Formula & Symmetry & System & Theory & Magnetic moment [μB per atom] \\
\hline
Pb2ZrRuO6 & R3m & on the lattice of Pb2ZrSnO6 & DFT-PBEsol & 0.20 \\
La2HfCo16 & R3m & - & DFT-PBE & 1.09 \\
FeWSn$_{2}$ & P2$_{1}$ & ε$_{biax}$ = +2.4% in the (010) plane & DFT-PBE & 0.54 \\
rubidium hexafluoromanganate(IV) & Fm-3m & - & rVV10+U & 0.33 \\